Simulation summary

Crystal & Space group & Case & Functional & Ionization potential (IP) [eV] \\
\hline
rhombohedral SrCa$_{8}$Sb$_{6}$ & R$\bar{3}$, rhombohedral & (11$\bar{2}$3) surface, terminated by 3 Ca, with 3 Sb beneath, from the bulk band edges & hybrid DFT (HSE06) & 3.28 \\
rhombohedral SrBi$_{2}$SnS$_{6}$ & R3, rhombohedral & (10$\bar{1}$1) surface, terminated by half a plane of S, with Sn beneath, from the bulk band edges & r2SCAN+rVV10 & 6.07 \\
Al2Si2O7 & C2/c & (110) surface, ending in O (out of SiO) over Si (out of SiO) and O, from the bulk band edges & hybrid DFT (HSE06) & 9.13 \\
rock-salt CsF & - & (1 1 0) surface, terminated by half a plane of CsF, with CsF beneath, from the bulk band edges & hybrid DFT (HSE06) & 6.77 \\